At the rev-vdW-DF2 level, BaMnAsCl (space group Cm) (+3.6% (001) biaxial strain) shows a net magnetic moment of 0.00 μB/atom. According to hybrid DFT (HSE06), a two-dimensional (2D) nanosheet of MnI2 (remark: not the ground state) has an ionization energy of 6.25 eV. According to SevenNet-l3i5 (machine-learned potential), Nb3Co3GeSi2 (space group P-6) (remark: without LO-TO splitting) has a highest zone-center phonon frequency of 429 cm-1. At the DFT (PBE) level, LaScIn6 (space group P4/mmm) (+1.2% (001) biaxial strain) (remark: doubtful) shows a density of states within about 0.2 eV of the Fermi level of 0.478 states/eV per atom.